Crystal, Space group, Method, Remark, Result
Ir1 Li1 Sc2, Fm3̄m, LDA, -, volume 16.2 Å³ per atom
zirconium tetrabromide, P2/c, optB86b-vdW, doubtful, hole mass (harmonic mean over directions) 1.188 m_e